{"formula": "Zr2Rh3Al", "sg": "P63/mmc, No. 194", "xc": "r²SCAN", "mean Bader basin volume (Zr) [Å³]": 14.2, "mean Bader basin volume (Rh) [Å³]": 20.9, "mean Bader basin volume (Al) [Å³]": 6.7}
{"formula": "PtF4", "sg": "Fdd2", "xc": "r²SCAN + SOC", "valence spin splitting [meV]": 160, "conduction spin splitting [meV]": 16}